Simulation summary

We ran optPBE-vdW on ZrSnPtS6 (Cm) and found that its CBM effective mass is 1.03 m0.

When Au2AsPS8 (No. 5) is calculated with r2SCAN, the CBM effective mass is 1.09 m0.